First-principles data

With HISS, we obtain for a threefold-coordinated N with a dangling bond (bonded to three Ga) near the SiO₂/GaN(11̄00) interface (0.9 Å deep in GaN, measured from interface 2) (remark: one site in one model; the same calculation in HSE06 failed its lab check on Si and SiC) a (0/-1) charge transition level above the VBM of GaN of 1.96 eV.
With DFT-HSE06, we obtain for V_O defect in the interface region of Al₂O₃ on GaN(0001) (Ga-face (0001) GaN/amorphous Al₂O₃ interface 1, 0.8 Å on the a-Al₂O₃ side, bonded to 2 Al + 1 Ga) (remark: one site in one model; a metastable level; this method missed its lab check) a (+1/0) charge transition level above the VBM of GaN of 1.82 eV, an E_CBM(GaN) − ε(+1/0) of 1.39 eV, a (+1/0) charge transition level above the a-Al₂O₃ VBM of 2.33 eV and a CTL (+1/0) depth below the a-Al₂O₃ CBM of 3.11 eV.